Formula & Symmetry & System & Method & Remark & Formation energy [eV] \\
\hline
tetragonal Ca₆LaTe₈ & I4/mmm & Teᵢ× defect, 30 atoms per supercell, pure elements as reference & r²SCAN+SOC & doubtful: it includes the strain energy of another functional's geometry & 0.72 \\